First-principles data

*TiNI<sub>3</sub> → *TiNI<sub>2</sub> + *I on the N/Ti-terminated TiN(100) facet was studied in harmonic transition-state theory on RPBE//rev-vdW-DF2, where its log10 of the forward rate constant in s⁻¹ (200 °C) equals 9.9, its log10 of the forward rate constant in s⁻¹ (300 °C) equals 10.4, its log10 of the forward rate constant in s⁻¹ (400 °C) equals 10.7 and its log10 of the backward rate constant in s⁻¹ (300 °C, per site at unit coverages) equals 8.2.
Within harmonic transition-state theory on rev-vdW-DF2, Ru–O bond scission in RuO(Me-amd)* to form Ru(Me-amd)* and O* on Ru(10-11) (Me-amd: N,N'-dimethylacetamidinate) (remark: this method missed its lab check on barriers) is found to have a log10 of the forward rate constant in s⁻¹ (200 °C) of 9.5, a log10 of the forward rate constant in s⁻¹ (300 °C) of 10.1, a log10 of the forward rate constant in s⁻¹ (400 °C) of 10.6 and a log10 of the backward rate constant in s⁻¹ (300 °C, per site at unit coverages) of 9.9.
the dissociation of adsorbed SiI<sub>2</sub>N(CH<sub>3</sub>)<sub>2</sub> into adsorbed SiIN(CH<sub>3</sub>)<sub>2</sub> and adsorbed I on the Si-terminated (021) surface of C49-TiSi<sub>2</sub> (indexed with a < c < b) was studied in harmonic transition-state theory on r²SCAN+rVV10//rev-vdW-DF2 (remark: the same calculation in rev-vdW-DF2 missed its lab check on barriers), where its log10 of the forward rate constant in s⁻¹ (200 °C) equals 10.2, its log10 of the forward rate constant in s⁻¹ (300 °C) equals 10.6, its log10 of the forward rate constant in s⁻¹ (400 °C) equals 10.9 and its log10 of the backward rate constant in s⁻¹ (300 °C, per site at unit coverages) equals 3.4.
Within harmonic transition-state theory on optB88-vdW//rev-vdW-DF2, the reaction AlH(N(CH3)2)2* → AlH(N(CH3)2)* + N(CH3)2* on Al-terminated γ-TiAl(110) (remark: the same calculation in rev-vdW-DF2 missed its lab check on barriers) is found to have a log10 of the forward rate constant in s⁻¹ (200 °C) of 3.7, a log10 of the forward rate constant in s⁻¹ (300 °C) of 5.5, a log10 of the forward rate constant in s⁻¹ (400 °C) of 6.8, a log10 of the backward rate constant in s⁻¹ (300 °C, per site at unit coverages) of 7.4 and a log10 of the reaction probability per collision from the gas (300 °C) of 0.0.
RhH(PF<sub>3</sub>)<sub>4</sub>(ads) → Rh(PF<sub>3</sub>)<sub>4</sub>(ads) + H(ads) on Si-terminated RhSi(011) (MnP type, axes b < a < c) was studied in harmonic transition-state theory on rev-vdW-DF2 (remark: this method missed its lab check on barriers), where its log10 of the forward rate constant in s⁻¹ (200 °C) equals 9.7, its log10 of the forward rate constant in s⁻¹ (300 °C) equals 10.2, its log10 of the forward rate constant in s⁻¹ (400 °C) equals 10.5, its log10 of the backward rate constant in s⁻¹ (300 °C, per site at unit coverages) equals 4.1 and its log10 of the reaction probability per collision from the gas (300 °C) equals -2.1.
Within harmonic transition-state theory on r²SCAN+rVV10//rev-vdW-DF2, the Al–I bond cleavage AlI* → Al* + I* on the Al/Ir-terminated (110) face of IrAl (remark: the same calculation in rev-vdW-DF2 missed its lab check on barriers) is found to have a log10 of the forward rate constant in s⁻¹ (200 °C) of 5.4, a log10 of the forward rate constant in s⁻¹ (300 °C) of 6.6, a log10 of the forward rate constant in s⁻¹ (400 °C) of 7.4, a log10 of the backward rate constant in s⁻¹ (300 °C, per site at unit coverages) of 8.7 and a log10 of the reaction probability per collision from the gas (300 °C) of 0.0.
the reaction MoF3* → MoF2* + F* on Si-terminated Mo3Si(110) was studied in harmonic transition-state theory on r²SCAN+rVV10//rev-vdW-DF2 (remark: the same calculation in rev-vdW-DF2 missed its lab check on barriers; further bonds break past the saddle), where its log10 of the forward rate constant in s⁻¹ (200 °C) equals 12.6, its log10 of the forward rate constant in s⁻¹ (300 °C) equals 12.8, its log10 of the forward rate constant in s⁻¹ (400 °C) equals 12.9 and its log10 of the backward rate constant in s⁻¹ (300 °C, per site at unit coverages) equals 12.0.
Within harmonic transition-state theory on RPBE//rev-vdW-DF2, COOH(ads) → CO(ads) + OH(ads) on NiSi(010) (Ni–Si termination, axis order b < a < c) (remark: the saddle is mainly another motion than the bond's breaking) is found to have a log10 of the forward rate constant in s⁻¹ (200 °C) of 8.7, a log10 of the forward rate constant in s⁻¹ (300 °C) of 9.6, a log10 of the forward rate constant in s⁻¹ (400 °C) of 10.2 and a log10 of the backward rate constant in s⁻¹ (300 °C, per site at unit coverages) of -0.1.
Within harmonic transition-state theory on rev-vdW-DF2, breakdown of CH<sub>3</sub>C(C)NCCH already adsorbed on Co/Si-terminated CoSi(100) into CH<sub>3</sub>C(C)NC* and CH* (remark: this method missed its lab check on barriers) is found to have a log10 of the forward rate constant in s⁻¹ (200 °C) of -0.1, a log10 of the forward rate constant in s⁻¹ (300 °C) of 2.3, a log10 of the forward rate constant in s⁻¹ (400 °C) of 4.0 and a log10 of the backward rate constant in s⁻¹ (300 °C, per site at unit coverages) of 3.3.
Within harmonic transition-state theory on r²SCAN+rVV10//rev-vdW-DF2, the decomposition of surface-bound CH<sub>2</sub>C to surface-bound CHC and hydrogen adatom on Mo(111) (remark: the same calculation in rev-vdW-DF2 missed its lab check on barriers) is found to have a log10 of the forward rate constant in s⁻¹ (200 °C) of 12.0, a log10 of the forward rate constant in s⁻¹ (300 °C) of 12.2, a log10 of the forward rate constant in s⁻¹ (400 °C) of 12.3 and a log10 of the backward rate constant in s⁻¹ (300 °C, per site at unit coverages) of 3.7.
Within harmonic transition-state theory on RPBE//rev-vdW-DF2, the decomposition of surface-bound CH<sub>3</sub>N(C)CH<sub>2</sub>CCH<sub>2</sub> to surface-bound CH<sub>3</sub>N(C)CH<sub>2</sub>CCH and hydrogen adatom on Ni(111) is found to have a log10 of the forward rate constant in s⁻¹ (200 °C) of 10.9, a log10 of the forward rate constant in s⁻¹ (300 °C) of 11.3, a log10 of the forward rate constant in s⁻¹ (400 °C) of 11.5 and a log10 of the backward rate constant in s⁻¹ (300 °C, per site at unit coverages) of 4.7.
the reaction SiH* → H* + Si* on Ru/Si-terminated CsCl-type RuSi(110) was studied in harmonic transition-state theory on r²SCAN+rVV10//rev-vdW-DF2 (remark: the same calculation in rev-vdW-DF2 missed its lab check on barriers), where its log10 of the forward rate constant in s⁻¹ (200 °C) equals 8.0, its log10 of the forward rate constant in s⁻¹ (300 °C) equals 9.0, its log10 of the forward rate constant in s⁻¹ (400 °C) equals 9.7 and its log10 of the backward rate constant in s⁻¹ (300 °C, per site at unit coverages) equals 10.8.
Within harmonic transition-state theory on rev-vdW-DF2, dissociation of adsorbed SiBr<sub>3</sub> into SiBr<sub>2</sub>* and Br* on Si-terminated t-WSi<sub>2</sub>(112) (tetragonal) (remark: this method missed its lab check on barriers; the saddle has no imaginary mode on a rigid slab; the saddle is mainly another motion than the bond's breaking) is found to have a log10 of the forward rate constant in s⁻¹ (200 °C) of 11.1, a log10 of the forward rate constant in s⁻¹ (300 °C) of 11.3, a log10 of the forward rate constant in s⁻¹ (400 °C) of 11.4 and a log10 of the backward rate constant in s⁻¹ (300 °C, per site at unit coverages) of 6.7.
the reaction AlH3F* → AlH2F* + H* on Al-terminated Al3Ti(110) was studied in harmonic transition-state theory on rev-vdW-DF2 (remark: this method missed its lab check on barriers), where its log10 of the forward rate constant in s⁻¹ (200 °C) equals 12.9, its log10 of the forward rate constant in s⁻¹ (300 °C) equals 12.9, its log10 of the forward rate constant in s⁻¹ (400 °C) equals 13.0 and its log10 of the backward rate constant in s⁻¹ (300 °C, per site at unit coverages) equals 12.1.
Within harmonic transition-state theory on optB88-vdW//rev-vdW-DF2, SiH<sub>2</sub>CH<sub>3</sub>* → CH<sub>3</sub>* + SiH<sub>2</sub>* on the Si-terminated HfSi(210) surface (b < c < a) (remark: the same calculation in rev-vdW-DF2 missed its lab check on barriers; the barrier may be far too high, as the path may not begin at the reactant's lowest pose) is found to have a log10 of the forward rate constant in s⁻¹ (200 °C) of 0.4, a log10 of the forward rate constant in s⁻¹ (300 °C) of 2.6, a log10 of the forward rate constant in s⁻¹ (400 °C) of 4.1 and a log10 of the backward rate constant in s⁻¹ (300 °C, per site at unit coverages) of 8.5.
Within harmonic transition-state theory on rev-vdW-DF2, the reaction CH3NH* → CH3* + NH* on Al-terminated Al3Ta(110) (remark: this method missed its lab check on barriers; the program warned about an electronic state) is found to have a log10 of the forward rate constant in s⁻¹ (200 °C) of -6.4, a log10 of the forward rate constant in s⁻¹ (300 °C) of -2.7, a log10 of the forward rate constant in s⁻¹ (400 °C) of -0.1 and a log10 of the backward rate constant in s⁻¹ (300 °C, per site at unit coverages) of -7.0.
Within harmonic transition-state theory on r²SCAN+rVV10//rev-vdW-DF2, the reaction H2* + F* → HF* + H* on Si-terminated hexagonal MoSi2(10-11) (remark: the same calculation in rev-vdW-DF2 missed its lab check on barriers; DFT didn't follow the whole path) is found to have a log10 of the forward rate constant in s⁻¹ (200 °C, per site at unit coverages) of -3.8, a log10 of the forward rate constant in s⁻¹ (300 °C, per site at unit coverages) of -1.5, a log10 of the forward rate constant in s⁻¹ (400 °C, per site at unit coverages) of 0.1 and a log10 of the backward rate constant in s⁻¹ (300 °C, per site at unit coverages) of 5.9.
Within harmonic transition-state theory on rev-vdW-DF2, *CH<sub>3</sub>CHCHC(CH<sub>3</sub>)O → *CH<sub>3</sub>CCHC(CH<sub>3</sub>)O + *H on the Al/Ni-terminated NiAl(110) facet (remark: this method missed its lab check on barriers) is found to have a log10 of the forward rate constant in s⁻¹ (200 °C) of 5.5, a log10 of the forward rate constant in s⁻¹ (300 °C) of 6.9, a log10 of the forward rate constant in s⁻¹ (400 °C) of 7.9, a log10 of the backward rate constant in s⁻¹ (300 °C, per site at unit coverages) of 8.7 and a log10 of the reaction probability per collision from the gas (300 °C) of -1.0.
*CH<sub>3</sub>CC → *CH<sub>2</sub>CC + *H on the Al/Sc-terminated Al<sub>3</sub>Sc(111) facet was studied in harmonic transition-state theory on rev-vdW-DF2 (remark: this method missed its lab check on barriers), where its log10 of the forward rate constant in s⁻¹ (200 °C) equals 4.5, its log10 of the forward rate constant in s⁻¹ (300 °C) equals 6.1, its log10 of the forward rate constant in s⁻¹ (400 °C) equals 7.2 and its log10 of the backward rate constant in s⁻¹ (300 °C, per site at unit coverages) equals 7.5.
Within harmonic transition-state theory on rev-vdW-DF2, the splitting of surface-bound CHC into surface-bound C2 and one hydrogen adatom on the (001) face of beta-Mo<sub>2</sub>N terminated by molybdenum and nitrogen (remark: this method missed its lab check on barriers) is found to have a log10 of the forward rate constant in s⁻¹ (200 °C) of 2.6, a log10 of the forward rate constant in s⁻¹ (300 °C) of 4.4, a log10 of the forward rate constant in s⁻¹ (400 °C) of 5.7 and a log10 of the backward rate constant in s⁻¹ (300 °C, per site at unit coverages) of 4.6.
Within harmonic transition-state theory on RPBE//rev-vdW-DF2, the reaction CHNH2* → NH2* + CH* on Si-terminated CoSi2(111) is found to have a log10 of the forward rate constant in s⁻¹ (200 °C) of 5.3, a log10 of the forward rate constant in s⁻¹ (300 °C) of 6.7, a log10 of the forward rate constant in s⁻¹ (400 °C) of 7.7 and a log10 of the backward rate constant in s⁻¹ (300 °C, per site at unit coverages) of 5.7.
splitting of chemisorbed AlH(CH<sub>3</sub>)<sub>2</sub>F into adsorbed AlH(CH<sub>3</sub>)<sub>2</sub> and a fluorine adatom on Al-terminated RuAl(100) was studied in harmonic transition-state theory on r²SCAN+rVV10//rev-vdW-DF2 (remark: the same calculation in rev-vdW-DF2 missed its lab check on barriers), where its log10 of the forward rate constant in s⁻¹ (200 °C) equals 5.9, its log10 of the forward rate constant in s⁻¹ (300 °C) equals 7.1, its log10 of the forward rate constant in s⁻¹ (400 °C) equals 8.0 and its log10 of the backward rate constant in s⁻¹ (300 °C, per site at unit coverages) equals 10.2.
the reaction cyclo[CCHCHCHCH]* → cyclo[CCCHCHCH]* + H* on Rh(211) was studied in harmonic transition-state theory on rev-vdW-DF2 (remark: this method missed its lab check on barriers), where its log10 of the forward rate constant in s⁻¹ (200 °C) equals 5.5, its log10 of the forward rate constant in s⁻¹ (300 °C) equals 6.8, its log10 of the forward rate constant in s⁻¹ (400 °C) equals 7.7 and its log10 of the backward rate constant in s⁻¹ (300 °C, per site at unit coverages) equals 7.8.
*AlH(CH<sub>3</sub>)Cl → *AlH(CH<sub>3</sub>) + *Cl on theta-CuAl<sub>2</sub>(001) (Al-terminated) was studied in harmonic transition-state theory on optB88-vdW//rev-vdW-DF2 (remark: the same calculation in rev-vdW-DF2 missed its lab check on barriers), where its log10 of the forward rate constant in s⁻¹ (200 °C) equals 10.7, its log10 of the forward rate constant in s⁻¹ (300 °C) equals 11.1, its log10 of the forward rate constant in s⁻¹ (400 °C) equals 11.4, its log10 of the backward rate constant in s⁻¹ (300 °C, per site at unit coverages) equals 11.2 and its log10 of the reaction probability per collision from the gas (300 °C) equals 0.0.